| crystal | symmetry | theory | remark | result |
|---|---|---|---|---|
| (C6H10N2)(ClO4)2 | P-1 | r²SCAN+rVV10 | - | mean Bader charge (C) 0.09 e; mean Bader charge (H) 0.36 e; mean Bader charge (O) -1.06 e; mean Bader charge (N) -1.17 e; mean Bader charge (Cl) 3.34 e |
| Ba6IrCu intermetallic | R-3 | r2SCAN meta-GGA | metallic, and in good metals electrons carry most of the heat | bulk over shear modulus 1.81; longitudinal sound speed 2.17 km/s; transverse sound speed 1.22 km/s; mean sound speed 1.36 km/s; Debye temperature 110 K; minimum lattice thermal conductivity 0.19 W/(m K) |
| Zr4MoIr3 intermetallic | I4/mmm | r2SCAN meta-GGA | - | elastic constant (C11) 303 GPa; elastic constant (C12) 160 GPa; elastic constant (C13) 128 GPa; elastic constant (C33) 332 GPa; elastic constant (C44) 66.0 GPa; elastic constant (C66) 77.0 GPa |
| ScNbRu2 intermetallic | P4/mmm | r2SCAN meta-GGA | - | mean Bader basin volume (Sc) 9.4 Å³; mean Bader basin volume (Nb) 13.8 Å³; mean Bader basin volume (Ru) 20.2 Å³ |
| NiO4Te | Imma | HSE06 hybrid DFT | - | theoretical least direct gap 2.82 eV; theoretical band gap with spin-orbit coupling 2.82 eV |
| tantalum gallium boride Ta2GaB | P6_3/mmc | r2SCAN meta-GGA | - | field gradient Vzz (Ta) 9.56 ×10²¹ V/m²; field gradient's asymmetry (Ta) 0.00; quadrupole coupling size (Ta) 733 MHz; highest NQR line (Ta) 157 MHz; field gradient Vzz (Ga) -13.5 ×10²¹ V/m²; field gradient's asymmetry (Ga) 0.00 |
| KLaP2S6 | P21/c | r2SCAN meta-GGA | - | electrons per atom (filled shells, K 3p) 6.0; band centre from the valence band top (filled shells, K 3p) -12.45 eV; electrons per atom (filled shells, La 5d) 1.6; electrons per atom (filled shells, La 4f) 0.2; band centre from the valence band top (filled shells, La 4f) -1.12 eV; electrons per atom (filled shells, P 3p) 2.9 |
| ScPt2Ga2 | P21/m | r2SCAN meta-GGA | - | wavelength (dip in reflectance) 610 nm; reflectance (dip in reflectance) 45 % |
| calcium yttrium niobium oxide Ca2YNbO6 | Pc | HSE06 hybrid DFT | - | theoretical band gap 5.40 eV |
| Ti6Ru5Ga intermetallic | Immm | r2SCAN meta-GGA | - | absorption of a small sphere in water (400 to 700 nm) 7.4 μm²/μm³; absorption of a small sphere in water (700 to 1350 nm) 3.0 μm²/μm³ |
| mercury zinc selenide Hg3ZnSe4 | I-42m | r²SCAN+rVV10 | - | volume 27.2 Å³/atom |
| Ba2ScO3F | P4/nmm | r2SCAN meta-GGA | - | nearest neighbours (Sc–O) 2.00 Å; nearest neighbours (Sc–F) 2.54 Å; nearest neighbours (Ba–O) 2.64 Å |
| NbVIr2 intermetallic | P4/mmm | r2SCAN meta-GGA | - | largest spin moment within a sphere 0.82 μB |
| CaSe3Si | P2_1/c | r²SCAN+rVV10 shifted to the HSE06 gap | - | onset of direct absorption at 1 per μm 3.06 eV; theoretical onset above band gap 0.29 eV; onset of direct absorption at 10 per μm 3.37 eV; direct absorption at 589 nm 0.00 per μm; efficiency of an ideal solar cell 0.5 μm thick by direct absorption 3.9 % |
| Ta8Ir intermetallic | I4/mmm | r2SCAN meta-GGA | - | states at Fermi level with spin-orbit coupling 0.88 per eV per atom; cohesive energy with spin-orbit coupling 7.61 eV/atom |
| C3H5CuN4S | P2_1/c | r²SCAN+rVV10 | - | hole density of states mass 5.1 m_e; effective density of valence states at 300 K 2.9e+20 per cm³; distance to the next valence band 0.00 eV |
| Ti4GaSiN2 | P-6m2 | r2SCAN meta-GGA | - | absorption of a small sphere in water (400 to 700 nm) 15 μm²/μm³; absorption of a small sphere in water (700 to 1350 nm) 5.6 μm²/μm³ |
| Y2Ta3Ge4 | P21/c | r2SCAN meta-GGA | - | states at Fermi level with spin-orbit coupling 0.41 per eV per atom |
| C14H12ClNO2 | P-1 | r²SCAN+rVV10 | - | nearest neighbours (H–O) 1.01 Å; nearest neighbours (H–N) 1.02 Å; nearest neighbours (C–H) 1.08 Å; nearest neighbours (C–O) 1.25 Å; nearest neighbours (C–N) 1.37 Å; nearest neighbours (C–C) 1.38 Å |
| bismuth nickel indium sulfide BiNiIn2S6 | P2_1/m | r²SCAN+rVV10 | - | shear modulus 18.4 GPa; Young's modulus 47.8 GPa; Poisson ratio 0.30; density 4.80 g/cm³; hydrostatic bulk modulus 37.9 GPa; universal anisotropy index 1.4 |
| Cs2PdF6 | Fm-3m | r2SCAN meta-GGA | - | bulk modulus 18 GPa |
| BaGdNiFeO5 | P4mm | r²SCAN+U | - | quadrupole coupling size (Gd) 67.2 MHz; highest NQR line (Gd) 33.6 MHz; field gradient Vzz (Ni) 11.0 ×10²¹ V/m²; field gradient's asymmetry (Ni) 0.03; quadrupole coupling size (Ni) 43.2 MHz; highest NQR line (Ni) 21.6 MHz |
| cesium cerium bismuth selenide Cs2CeBi2Se6 | C2/m | r²SCAN+rVV10 | - | electrons per atom (filled shells, Cs 5p) 6.0; band centre from the valence band top (filled shells, Cs 5p) -8.18 eV; electrons per atom (filled shells, Ce 5d) 2.1; electrons per atom (filled shells, Ce 4f) 1.0; band centre from the valence band top (filled shells, Ce 4f) -0.69 eV; electrons per atom (filled shells, Bi 6s) 2.0 |
| At3KRb2 | P-3m1 | r²SCAN+rVV10 | - | electrons per atom (filled shells, Rb 4p) 6.0; band centre from the valence band top (filled shells, Rb 4p) -9.83 eV; electrons per atom (filled shells, K 3p) 6.0; band centre from the valence band top (filled shells, K 3p) -12.61 eV; electrons per atom (filled shells, At 6p) 5.7; band centre from the valence band top (filled shells, At 6p) -0.55 eV |
| CaY12Co6 intermetallic | Im-3 | r2SCAN meta-GGA | - | mean Bader basin volume (Ca) 20.5 Å³; mean Bader basin volume (Y) 24.8 Å³; mean Bader basin volume (Co) 27.6 Å³ |
| cobalt nickel arsenide Co2Ni3As2 | Ibam | r2SCAN meta-GGA | - | electrons per atom (filled shells, Co 3d) 7.9; band centre from the Fermi level (filled shells, Co 3d) -2.15 eV; electrons per atom (filled shells, Ni 3d) 8.9; band centre from the Fermi level (filled shells, Ni 3d) -1.99 eV; electrons per atom (filled shells, As 4s) 1.6; band centre from the Fermi level (filled shells, As 4s) -12.98 eV |
| francium americium tantalum oxide FrAm2Ta3O10 | P4/mmm | r2SCAN meta-GGA | - | electrons per atom (filled shells, Am 6d) 0.9; band centre from the Fermi level (filled shells, Am 6d) -6.07 eV; electrons per atom (filled shells, Am 5f) 6.8; band centre from the Fermi level (filled shells, Am 5f) -0.27 eV; electrons per atom (filled shells, Ta 5d) 2.4; band centre from the Fermi level (filled shells, Ta 5d) -6.72 eV |
| GePd2SiSr | I4mm | HSE06 hybrid DFT | - | theoretical band gap 0.00 eV |
| LiCrS2 | P-3m1 | r2SCAN meta-GGA | - | mean Bader charge (Li) 0.90 e; mean Bader charge (Cr) 1.41 e; mean Bader charge (S) -1.15 e |
| LaO6PdSb | P-31c | r²SCAN shifted to the HSE06 gap | - | refractive index at long wavelengths 2.16; electronic permittivity 4.65; refractive index at 589 nm 2.24; birefringence at long wavelengths 0.116; birefringence at 589 nm 0.139; Abbe number 18 |
| Ca2GaSn intermetallic | P2_1/m | r2SCAN meta-GGA | - | theoretical band gap with spin-orbit coupling 0.00 eV |
| O7Se2Tb2 | P4_2/ncm | r2SCAN meta-GGA | - | electron density of states mass 1.7 m_e; effective density of conduction states at 300 K 5.5e+19 per cm³; distance to the next conduction band 0.12 eV; hole mass 2.5 m_e; hole density of states mass 7.2 m_e; effective density of valence states at 300 K 4.9e+20 per cm³ |